formula & symmetry & system & method & remark & result \\
\hline
NbMoAl$_6$ & P4/mmm, no. 123 & - & r²SCAN & - & V/N 15.3 A^3/atom \\
BaSrZnTeO$_6$ & Cm, no. 8 & - & r2SCAN+D4 & - & average electronic part of the relative permittivity 4.090; polarization-averaged long-wavelength refractive index 2.022 \\
Pb$_3$SnSTe$_3$ & R3m, no. 160 & - & PET-OMAD-S (machine-learned potential) & - & V/N 30.8 A^3/atom \\
InGa3P2As2 & R3m & - & r²SCAN & - & V/N 22.8 A^3/atom \\
BaSrZnO$_2$Br$_2$ & Cm, no. 8 & - & optB86b-vdW & doubtful: it includes the strain energy of another functional's geometry & enthalpy of formation -2.41 eV per atom \\
Sn$_2$AlTaO$_6$ & R-3, no. 148 & - & MACE-MPA-0 (machine-learned potential) & without LO-TO splitting & highest phonon wavenumber at q = 0 (without LO–TO splitting) 780 cm-1 \\
cubic Laves phase TaCr$_2$ & - & +2% [111] uniaxial strain & r²SCAN & - & density of states within about 0.2 eV of the Fermi energy 0.856 states/eV per atom; strain energy 4.302 meV per atom; applied uniaxial stress (σ > 0 for tension) 5.094 GPa \\
Ti3Si & Cmcm & - & r2SCAN+rVV10 & - & V/N 15.4 A^3/atom \\
CrIr$_3$ & P2/m, no. 10 & - & SevenNet-l3i5 (machine-learned potential) & not the ground state & enthalpy of formation -0.21 eV per atom \\
NbAu$_4$ & I4/m, no. 87 & -0.8% [001] uniaxial strain & HSE06 & - & density of states within about 0.2 eV of the Fermi energy 0.620 states/eV per atom; strain energy 0.432 meV per atom; applied uniaxial stress (σ > 0 for tension) -0.902 GPa \\
Mn$_2$FeSn & F-43m, no. 216 & - & GGA-PBEsol & doubtful & density of states within about 0.2 eV of the Fermi energy 0.468 states/eV per atom; average Fermi velocity 1.609 10⁵ m/s; near-E$_F$ spin polarization 85.99 %; largest single-site spin moment (m$_{max}$) 2.835 μB \\
Ni$_5$Al$_3$ & Cmmm, no. 65 & (010)-plane biaxial strain: +3% & r²SCAN & without LO-TO splitting & highest phonon wavenumber at q = 0 (without LO–TO splitting) 379 cm-1 \\
BaLuO$_6$Br & P312, no. 149 & under 3 GPa & r²SCAN & - & volumetric change -3.544 % \\
Ag$_2$TlPO$_4$ & I-42m, no. 121 & - & AM05 & without LO-TO splitting & highest phonon wavenumber at q = 0 (without LO–TO splitting) 923 cm-1 \\
HfZrSi & Ima2, no. 46 & - & LDA & - & density of states within about 0.2 eV of the Fermi energy 0.463 states/eV per atom \\
HfCaNa$_2$Te$_4$ & P2/m & 4 GPa & HSE06 & - & maximum first-shell bond length around hafnium 2.905 Å; volumetric change -9.937 % \\
Sr2GeO4 & P21/m & - & r²SCAN & - & V/N 15.7 A^3/atom \\
FeTaO$_4$ & F222, no. 22 & - & r2SCAN+rVV10 & doubtful & electron effective mass 0.83 m_e \\
KGaSiSeS$_3$ & P1, no. 1 & - & HSEsol & doubtful & directionally averaged hole effective mass (harmonic mean) 1.502 m_e \\
TaFeRh$_2$ & P4/mmm, no. 123 & - & RPA@PBEsol & doubtful: it includes the strain energy of another functional's geometry & enthalpy of formation -0.41 eV per atom \\
Cs2KOCl & P4/mmm & - & MN12-SX & doubtful: the run may have ended in a false, metastable or unconverged electronic or spin state & calculated energy gap 0.81 eV \\
MgZn$_3$O$_2$S$_2$ & Pmm2, no. 25 & - & HSE06 & - & calculated energy gap 2.37 eV \\
BaCdGa & P6$_3$/mmc, no. 194 & - & r2SCAN+SOC & - & V/N 30.7 A^3/atom \\
BaMgAlSn$_2$ & I-4m2, no. 119 & - & SevenNet-0 (machine-learned potential) & - & bulk modulus 30 GPa \\